Computed values

Crystal & Symmetry & System & Functional & Remark & Result \\
\hline
CF adsorbed on amorphous SiO2 with 4.1 OH per nm² & - & coverage 0.69 per nm², intact & r²SCAN+rVV10 & one small patch, and a learned potential made the glass; the surface is metastable, as it has a lower form; at best metastable, as a reacted form is lower in r2SCAN+rVV10 & smallest interatomic distance between non-bonded adsorbate C and surface O atoms 2.15 Å; maximum adsorption-induced C–F bond length change 0.006 Å \\
amorphous In-Ga-Zn-O (In:Ga:Zn = 1:3:2) & - & nearest metal to an H on metal at an O vacancy holding one H (charge -1; with two electrons trapped on metals) & r²SCAN & such values missed their lab check; a learned potential made the glass; some sites may ionize in a larger cell; some sites include a lasting rearrangement of the glass; most sites are probably less stable than at charge +1 & ⁷¹Ga QCC magnitude (C_Q), avg. of 10 sites where the metal is Ga 20.5 MHz; minimum absolute ⁷¹Ga quadrupolar coupling constant C_Q among 10 sites where that atom is Ga 8.9 MHz; ⁷¹Ga QCC magnitude (C_Q), max. of 10 sites where the metal is Ga 29.7 MHz; 1σ scatter in the magnitude of C_Q(⁷¹Ga) over 10 sites occupied by Ga 7.4 MHz; size of the quadrupole coupling C_Q of ⁷¹Ga (mean over the 7 sites where it's bonded to 3 O and 1 H) 23.4 MHz; size of the quadrupole coupling C_Q of ⁷¹Ga (mean over the 3 sites where it's bonded to 4 O and 1 H) 13.8 MHz \\
amorphous In-Ga-Zn oxide (In:Ga:Zn = 5:1:3) & - & O atom (bonded to 3 In and 1 Zn; 2.83 Å from the defect) at interstitial H (charge +1; as a hydroxyl; nearest metals Zn at 2.3 Å, Zn at 2.6 Å, In at 2.6 Å, In at 2.6 Å and Ga at 2.8 Å) & HSE06 on r²SCAN geometries & such values missed their lab check; a learned potential made the glass & C_Q(¹⁷O) -1.87 MHz \\
amorphous Ta2O5 with 4.7 OH/nm² & - & reaction Ru(tmm)(CO)3 → Ru(tmm)(CO)2* + CO (Ru(tmm)(CO)3 = tricarbonyl(trimethylenemethane)ruthenium) at a full inhibitor layer of (dimethylamino)trimethylsilane (bound by SiMe3(NMe2) + H* → SiC3H9* + C2H7N; 3.9 per nm²), cell footprint 1.27 nm² & optB88-vdW//r²SCAN+rVV10 & not checked against measurements; from a constrained structure, not a true saddle; one patch of a glass that a learned potential made; the slab has a lower form & apparent barrier (transition state vs. separated reactants) 5.45 eV; activation energy Ea referenced to the adsorbed state 6.18 eV; change in transition-state energy on inhibition, inhibited minus uninhibited, most favourable site on each surface 4.91 eV \\
Mo(110) surface with a 1/2 ML (2×1) oxygen overlayer in threefold sites & - & Cl atom (bonded to 3 Mo of the surface) of the adsorbed product of the step HfCl4 → HfCl3* + Cl*, 0.89 nm⁻² coverage & RPBE ΔSCF on r²SCAN+rVV10 geometries & not checked against measurements; the product may have lower forms & Cl 2p3/2 BE shift (after adding the work function of the surface without adsorbates, reference: Cl attached to Hf in HfCl4 vapor) -2.12 eV \\
InGaZnO4 (amorphous) & - & Ga atom (bonded to 4 O at 1.82 to 1.85 Å), pristine, quenched model 6 & HSE06 on r²SCAN geometries & such values missed their lab check; a learned potential made the glass & nuclear quadrupole coupling constant C_Q of ⁷¹Ga 9.4 MHz \\
hydrogen-terminated silicon (100) (2×1, one hydrogen per dimer atom) compared to amorphous SiO2 with 4.1 OH groups per square nanometer & - & initial uptake of SiHCl3 with no inhibitor, partial pressure of the precursor: 10 Pa & transition-state theory on HSE06-D3(BJ)//r²SCAN+rVV10 (no better than guessing on published processes) & r2SCAN+rVV10 missed its lab check on sticking probabilities; first steps on ideal surfaces, not a film's selectivity; one patch of a glass that a learned potential made; the limits are for a further step that takes 1 s or no time; the slab has a lower form; this approach missed its lab check on selectivity & lower bound of the common logarithm of the H-terminated Si to SiO2 uptake-rate ratio at T = 400 °C -7.6; lower bound of the common logarithm of the H-terminated Si to SiO2 uptake-rate ratio at T = 500 °C -6.3; lower bound of the common logarithm of the H-terminated Si to SiO2 uptake-rate ratio at T = 600 °C -5.4; upper bound on log10 of the ratio of the uptake rate on H-terminated Si to that on SiO2 at 400 °C -5.4; upper bound on log10 of the ratio of the uptake rate on H-terminated Si to that on SiO2 at 500 °C -4.4; upper bound on log10 of the ratio of the uptake rate on H-terminated Si to that on SiO2 at 600 °C -3.6 \\
the gas-phase dissociation BCl3(OH2)⁺ → BCl2(OH2)⁺ + Cl & - & - & ωB97M-V//ωB97X-D3(BJ) & not checked against measurements & dissociation energy D_0 0.40 eV \\
isolated system of one neutral titanium atom and one neutral xenon atom & - & lowest electronic state found, head-on collision, vs. center-of-mass energy & scalar-relativistic LDA & not checked against measurements & r_min(E = 1 eV) 2.255 Å; r_min(E = 3 eV) 2.047 Å; r_min(E = 10 eV) 1.760 Å; r_min(E = 30 eV) 1.474 Å; r_min(E = 100 eV) 1.150 Å; r_min(E = 300 eV) 0.873 Å \\
amorphous In-Ga-Zn-O (In:Ga:Zn = 4:1:1) & - & O atom (bonded to 4 In; 2.64 Å from the defect) at an O vacancy holding two H (charge +2; as one H on metal and a hydroxyl; the missing O was bonded to 3 In and 1 Ga; nearest metals In at 2.2 Å, In at 2.2 Å, In at 2.3 Å, Ga at 2.4 Å and In at 3.1 Å) & r²SCAN & such values missed their lab check; a learned potential made the glass & C_Q(¹⁷O) -2.16 MHz; asymmetry parameter η of the electric field gradient tensor 0.58 \\
MgNi2P & Pnma & structure relaxed with r2SCAN, axes chosen so that a > b > c & PBEsol + Boltzmann transport with a constant relaxation time & the same calculation in r2SCAN missed its lab check on Hall coefficients for a constant mean free path; a component's sign depends on the scattering that is assumed; so anisotropic that a polycrystal's value can lie far from the mean & low-field Hall coefficient R0 for H ∥ a at T = 295 K -2.61 ×10⁻¹⁰ m³/C; ordinary RH at 295 K (H ∥ b, low-field limit, negative if electron-like) -0.725 ×10⁻¹⁰ m³/C; ordinary part of the weak-field Hall coefficient at 295 K for H//c (RH < 0 if electron-like) -3.87 ×10⁻¹⁰ m³/C; low-field ordinary Hall constant at 295 K, averaged over field directions (positive if hole-like) -2.40 ×10⁻¹⁰ m³/C \\
Cl_O defect in a-In-Ga-Zn-O with a cation ratio of In:Ga:Zn = 1:3:6 & - & - & HSE06 (relaxed in HSE06) & a learned potential made the glass; not checked against measurements; some of its traps are shallow in r2SCAN, and may ionise in a larger cell & site-to-site variation (standard deviation) of the +1/-1 defect level 0.44 eV \\
2H-WSe2 & - & H replacing Se (HSe), Δμi = 0 for all elements, relative to the elemental phases & HSE06 & not checked against measurements & formation energy for EF in the middle of the band gap 2.72 eV; defect charge state q (EF at midgap) 0.00 e; defect formation energy ΔHD,q (q = +1, EF = EV) 2.33 eV; defect formation energy ΔHD,q (q = 0, EF = EV) 2.72 eV; defect formation energy ΔHD,q (q = -1, EF = EV) 3.76 eV \\
gaseous IrO2H2⁻ & - & triplet, anion of: dihydridodioxoiridium & ωB97M-V//ωB97X-D3(BJ) & a ground state's spin is unsure & singlet–triplet electronic energy gap (ES − ET) 0.09 eV \\
clean Ru(0001) & - & Cl atom (bonded to 3 Ru of the surface) of the adsorbed product of the step MoO2Cl2 → MoO2Cl* + Cl*, 0.99 nm⁻² coverage & r²SCAN ΔSCF on r²SCAN+rVV10 geometries & its lab check passed, but had no case like this; the product may have lower forms & binding energy Eb of the chlorine 2p3/2 level with respect to the Fermi energy after calibration to one experimental line 198.79 eV \\
solid-to-gas transition 2 ZrCl4 → Zr2Cl8 & - & crystallizing as chains in P2/c, with Z = 2 for the primitive cell & rev-vdW-DF2 & this method missed its lab check on differences between like compounds & zero-point energy contribution to the sublimation enthalpy -3.5 kJ/mol \\
bare Cu(111) & - & surface Cu atom (bonded to H and 9 Cu, and to Ge of the adsorbate; 0.1 Å above the adsorbate-free surface's top heavy atom; one of 2 alike) beside reacted Ge2H6 (split into Ge2H5 (on Cu) and H (on Cu)), coverage 1.14 per nm² & PBEsol ΔSCF on r²SCAN+rVV10 geometries & its lab check passed, but had no case like this; other products may be lower & binding energy Eb of the copper 2p3/2 level with respect to the Fermi energy after calibration to one experimental line 932.99 eV; Cu 2p3/2 BE shift from the substrate signal 0.18 eV \\
gas-phase dissociative electron attachment e⁻ + Ti(NMe2)(OH) → Ti(OH) + NMe2⁻ & - & - & CCSD(T)//ωB97X-D3(BJ) & not checked against measurements; a ground state's spin is unsure & 0 K thermochemical limit for the reaction 3.39 eV \\
gas-phase dissociative ionization e⁻ + BCl3(NCMe) → BCl3⁺ + MeCN + 2 e⁻ & - & NCMe: acetonitrile & ωB97M-V//ωB97X-D3(BJ) & not checked against measurements & 0 K thermochemical limit for the reaction 11.72 eV \\
LuPb3 & Pm-3m & at the r2SCAN equilibrium geometry & r²SCAN & - & ⟨vF⟩ 10.2 ×10⁵ m/s \\
hexafluorobutadiene adsorbed on fluorinated α-Al2O3(0001), with 15.3 bridging F per nm² & - & 0.73 intact molecules per nm² & r²SCAN+rVV10 & - & deformation energy of the surface 0.00 eV; adsorbate strain energy (distortion/interaction analysis) 0.06 eV; ΔE_int of the deformed adsorbate and slab -0.51 eV; ΔEc,nl on adsorption (nonlocal dispersion term) -0.36 eV \\
amorphous Al2O3 capped with amorphous ZrO2 & - & O atom (bonded to 3 Al at 1.73 to 1.90 Å; 2.2 Å from the defect's centre; 2.0 Å into the amorphous Al2O3 from the interface) at interstitial H (charge -1; 2.0 Å into the amorphous Al2O3 from the interface) in a stack & PBEsol ΔSCF on HSE06 geometries & atoms' shifts narrowly missed their lab check; one small model of the interface; includes a wider rearrangement of the stack; includes this model's interface dipole & O 1s chemical shift from the average binding energy in the bulk-like region of the amorphous ZrO2 in the absence of the defect 0.49 eV; initial-state part of ΔEB(O 1s) w.r.t. the mean EB of interior sites in amorphous ZrO2 with the defect absent -0.62 eV; total minus initial-state O 1s BE shift, both measured from the mean line inside the amorphous ZrO2 with the defect absent 1.11 eV \\
gaseous TeI & - & name: tellurium monoiodide & ωB97X-D3(BJ) & - & energy of zero-point vibrations 0.015 eV; harmonic wave number ν̃_harm 243 cm⁻¹ \\
N2O on an initially clean (010) face of NiSi, orthorhombic Pnma cell, shortest axis b & - & 0.89 intact molecules per nm² & r²SCAN+rVV10 & the thin slab distorts; the surface is metastable, as it has a lower form; at best metastable, as a reacted form is lower in r2SCAN+rVV10; a bond of the surface opens & deformation energy of the surface 0.62 eV; adsorbate strain energy (distortion/interaction analysis) 4.73 eV; ΔE_int of the deformed adsorbate and slab -7.14 eV; ΔEc,nl on adsorption (nonlocal dispersion term) -0.26 eV; ZPE change on adsorption -0.02 eV; highest adsorbate harmonic frequency 1051 cm⁻¹ \\